DFT results

formula, case, functional, remark, Voronoi spin population of the atom [electrons]
4H-SiC, "Be incorporated on the Si sublattice complexed with Mg incorporated on the Si sublattice, 4H polytype, charge -1, spin 1/2, on the hexagonal site of Si and the hexagonal site of Si, about C1 symmetry, nucleus: C with 1 Be at 1.78 Å, 2 Si at 1.86 Å and 1 Mg at 2.19 Å, 3.6 Å from the atom with the most spin", r2SCAN on HSE06 geometries, may be spin-contaminated, 0.201
ferroelectric orthorhombic HfO2, "Sr incorporated on the Hf sublattice complexed with Ta incorporated on the Hf sublattice, charge 0, spin 1/2, about C1 symmetry, nucleus: Hf with 7 O at 2.02 to 2.25 Å, 2.08 Å from the atom with the most spin", PBEsol on HSE06 geometries, this charge is never the stable one; the electron may be partly the host's own, -0.009